MACE-MPA-0 (machine-learned potential) gives FeGaRhZr (F4̄3m, no. 216) a formation energy of -0.52 eV per atom.
DFT-PBEsol predicts that CCr₄Ge₂N (P3̄m1, no. 164) (spins ferromagnetic) has a formation energy of -0.28 eV per atom.